DFT results

[WC] rhombohedral RbSbTe2 (R3m), (11-20) surface, 6.7 Å slab: ionization potential = 3.9 eV
[HSE12s] CdGeBr4 (C2/m), sheet, 2 layers: ionization potential = 7.1 eV
[GGA-PBEsol] tetragonal MgZn2Se3 (I-4m2), (100) surface, 8.1 Å slab: ionization potential = 5.9 eV
[GGA-PBEsol] ilmenite-type ZnSnO3, (11-20) surface, 5.3 Å slab: ionization potential = 6.9 eV
[r²SCAN] orthorhombic RbTlAu2I4 (I222), (001) surface, 4.3 Å slab: ionization potential = 6.2 eV
[HSE06] La2MnNiO6 (P21/c), (010) surface, 5.4 Å film: ionization potential = 6.2 eV
[GGA-PBEsol] hexagonal CsH (P63/mmc), (10-10) surface, 14.9 Å slab: ionization potential = 2.0 eV
[HSE06] rhombohedral CaSb (R3m), (11-20) surface, 4.8 Å slab: ionization potential = 4.1 eV
[HSE06] wolframite-type FeMoO4, (001) surface, 7.3 Å slab (remark: doubtful: the cells may be in different spin or electronic states, so their differences needn't come from the stated change): ionization potential = 6.6 eV
[r²SCAN] LiFeSi2O6 pyroxene (C2/c), (110) surface, 12.6 Å slab (remark: not the ground state): ionization potential = 7.0 eV
[HSE06] Ge2O3, sheet: ionization potential = 6.6 eV
[r²SCAN] monoclinic MgGeN2 (P21/c), (010) surface, 9.8 Å slab: ionization potential = 5.6 eV
[HSE06] NaLuSe2 (R-3m), (11-20) surface, 8.0 Å film: ionization potential = 5.6 eV
[GGA-PBEsol] orthorhombic BaMo2F8 (Immm), (010) surface, 12.5 Å slab (remark: not the ground state): ionization potential = 4.8 eV
[MVS] Hf3TiS4Se4 (Cm), sheet, 1 layer: ionization potential = 6.3 eV
[LDA] monoclinic SnPtS3Se (Cm), ultrathin sheet, 1L (remark: doubtful): ionization potential = 6.3 eV
[GGA-PBEsol] tetragonal ordered In0.2Al0.8N (I-4), (100) surface, 7.1 Å slab: ionization potential = 5.8 eV
[HSE06] monoclinic CsGaSe2 (C2/c), (100) surface, 10.5 Å slab: ionization potential = 5.4 eV
[r²SCAN] CdBr2, ultrathin sheet: ionization potential = 7.6 eV
[GGA-PBEsol] GaAl2P2Sb (I-4m2), (100) surface, 10.0 Å film: ionization potential = 4.9 eV
[LDA] rhombohedral CsPbAs (R3m), (010) surface, 6.5 Å slab: ionization potential = 3.3 eV
[r²SCAN] LaInOSe2 (Aem2), (110) surface, 10.6 Å film: ionization potential = 5.6 eV
[GGA-PBEsol] Sn2PtS4Se2, neutral Sn vacancy (next to 3 S and 3 Se) in a sheet, 27-atom cell (remark: doubtful): ionization potential = 6.0 eV
[rev-vdW-DF2] monoclinic AgAs2 (P21/c), (001) surface, 11.6 Å slab: ionization potential = 4.7 eV
[r2SCAN+D3(BJ)] Ba2Bi2O2Te3 (C2/m), (010) surface, 8.7 Å film: ionization potential = 4.3 eV
[r2SCAN+D3(BJ)+SOC] Hf3Pt2Se10 (C2/m), sheet, 2 layers: ionization potential = 5.5 eV
[HSE06] BiGaO3 (Pcca), (001) surface, 14.9 Å film: ionization potential = 5.4 eV
[GGA-PBEsol] double perovskite NaBa2O6I, (110) surface, 8.8 Å slab: ionization potential = 5.7 eV
[r²SCAN] tetragonal Cu2ZrF8 (I422), (101) surface, 9.4 Å slab: ionization potential = 8.5 eV
[HSE06+D3] AsSe2 (C2/m), sheet, 3 layers: ionization potential = 5.3 eV
[HSE03] ordered WSe1.5Te0.5, substitutional S on the Se site (site 1 of 3) in a sheet, doped with 16.7% sulfur (remark: doubtful): ionization potential = 5.5 eV
[GGA-PBEsol] tetragonal GeSi2 (I41/amd), (101) surface, 15.2 Å film with H-terminated surfaces: ionization potential = 4.5 eV